compound  symmetry  case  theory  remark  result
CoRuAl2  Fm-3m  -  DFT-r2SCAN  -  cell volume per atom 12 Å³/atom
Ca3Rh(CN)3  P6_3/m, #176  temperature: 300  DFT-r2SCAN  -  four-phonon contribution to the total scattering rate of heat-carrying phonons at 300 K (BTE, r2SCAN) 25 %; MFP below which phonons contribute 50% of κ_lat at 300 K (r²SCAN, BTE) 17.9 nm
RbTh2Se6  Immm, #71  -  r2SCAN+rVV10  -  bandwidth of hyperbolic dispersion 1.53 eV; C* value in CIELAB colour space 10; L* value 61; a* 4; b* component in CIE L*a*b* color space 10; minimum principal-axis plasma energy ħω_p,min 0.12 eV
Y2ZnGe2  P4/mbm, #127  -  PBEsol, at 300 K with vibrations  -  V(300 K) from PBEsol including phonons 20.75 Å³/atom
Ba(SH)(SeH)  P-1, #2  -  r2SCAN+rVV10  -  density 3.49 g/cm³; ΔE vs. competing phases 18 meV/atom; cohesive energy of the solid 3.58 eV per atom
CaBiO2Cl  P2_1/m, #11  -  DFT-r2SCAN  without LO-TO splitting  highest phonon wavenumber at q = 0 (without LO–TO splitting) 593 cm⁻¹
AgTcO2F4  P-42_1m, #113  -  DFT-r2SCAN  -  cell volume per atom 15 Å³/atom
RbAuTe  Pmma  temperature: 600, doping: 20  a constant relaxation time in r2SCAN with spin-orbit coupling  -  thermopower at 600 K for electron doping of 10²⁰ cm⁻³ within the constant scattering time approximation -124 μV K⁻¹; S (p-type, 10²⁰ cm⁻³, 600 K, constant τ) 233 μV K⁻¹